- SrZrP2O8 (C2/m): GGA-PBEsol (remark: doubtful: two programs disagree under PBEsol) hole effective mass (harmonic mean over directions) 5.301 m0
- Ga7N3As4 (R3): r²SCAN (remark: doubtful) hole effective mass (harmonic mean over directions) 0.925 m0
- triclinic yttrium aluminum indium iodide Y2AlInI8 (No. 2): LMBJ hole effective mass (harmonic mean over directions) 0.501 m0
- monoclinic rubidium potassium gold arsenide RbKAuAs (No. 11): GGA-PBEsol (remark: doubtful) hole effective mass (harmonic mean over directions) 1.488 m0